DFT results

compound  symmetry  functional  remark  E_mix (ref. RhAgP2O8 and RhAuP2O8, both C2/m) [meV per atom]
monoclinic Rh2AgAuP4O16  C2/m  r²SCAN  doubtful: the cell and its end members may not have kept one structure  -0.739